1. Me-amd-covered Ru(101̄1), 1.59 nm² cell, Me-amd: N,N'-dimethylacetamidinate: optB88-vdW//rev-vdW-DF2 (remark: not checked against measurements) average formation energy ΔE_form per adsorbed species at 0.6 adsorbates/nm², with gaseous CH₄, NH₃ and H₂ as references 1.95 eV, average formation energy ΔE_form per adsorbed species at 1.3 adsorbates/nm², with gaseous CH₄, NH₃ and H₂ as references 2.05 eV, average formation energy ΔE_form per adsorbed species at 1.9 adsorbates/nm², with gaseous CH₄, NH₃ and H₂ as references 2.12 eV, average formation energy ΔE_form per adsorbed species at 2.5 adsorbates/nm², with gaseous CH₄, NH₃ and H₂ as references 2.17 eV, average formation energy ΔE_form per adsorbed species at 3.2 adsorbates/nm², with gaseous CH₄, NH₃ and H₂ as references 2.46 eV, average formation energy ΔE_form per adsorbed species at 3.8 adsorbates/nm², with gaseous CH₄, NH₃ and H₂ as references 2.77 eV
2. dehydrated amorphous SiO₂ with strained, exposed Si sites and 1.4 free OH/nm², C atom (in C7H6O; bonded to 3 C) of reacted benzaldehyde (inserted into a surface Si-O bond), surface coverage 0.69 nm⁻²: HSE06 ΔSCF on r2SCAN+rVV10 geometries (remark: not checked against measurements; one small patch, and a learned potential made the glass; the surface is metastable, as it has a lower form; other products may be lower) core-level C 1s binding-energy shift (relative to C bonded to 3 C in gaseous benzaldehyde) -0.84 eV
3. gaseous CF2Cl2, name: dichlorodifluoromethane: ωB97X-D3(BJ) zero point energy (ZPE) 0.364 eV, lowest harmonic frequency 265 cm⁻¹, highest harmonic frequency 1186 cm⁻¹
4. pentatitanium trisilicide (Ti₅Si₃) (P6₃/mcm, no. 193), substitutional W on the Si site, chemical potentials bounded by the elemental phases or spontaneous vacancy formation, competing compounds not considered: RPBE on r2SCAN geometries (remark: not checked against measurements) W impurity formation energy in the Ti-rich limit, referenced to bulk W 1.23 eV, W impurity formation energy in the Si-rich limit, referenced to bulk W 3.23 eV